rhombohedral Li2PTaO6 [R3, #146] by DFT (PBEsol) => electron effective mass m* 1.18 m_0
tetragonal AlIn5As6 [P-4m2, #115], at 6 GPa by DFT (PBEsol) => electron effective mass m* 0.03 m_0
orthorhombic Hf2ScKO6 [Amm2, #38], on the lattice of KScTi2O6 by r2SCAN meta-GGA (remark: doubtful) => electron effective mass m* 2.27 m_0
BaCaF2Br2 [R3m] by DFT (PBEsol) => electron effective mass m* 0.43 m_0
B1 rubidium bromide by WC => electron effective mass m* 0.37 m_0
cubic LAO, +0.5% biaxial strain in the (001) plane by LAK => electron effective mass m* 0.55 m_0
monoclinic Ag5LaBa2S6 [C2/m, #12], +2.4% biaxial strain in the (001) plane, other dimensions held by DFT (PBEsol) => electron effective mass m* 0.56 m_0
cubic cuprous selenide [Pn-3m, #224] by GLLB-SC => electron effective mass m* 0.29 m_0
WMoO6 [Pm], +2% biaxial strain in the (001) plane by DFT-LDA (remark: doubtful) => electron effective mass m* 0.95 m_0
monoclinic AlGaSc2O6 [Cm, #8], at 2.5 GPa by DFT (PBE) => electron effective mass m* 0.48 m_0
scheelite sodium perrhenate, on the lattice of AgReO4 by RPBE => electron effective mass m* 3.60 m_0
HfTi2SiO8 [Pmmm], at 7.5 GPa by DFT (PBEsol) => electron effective mass m* 0.94 m_0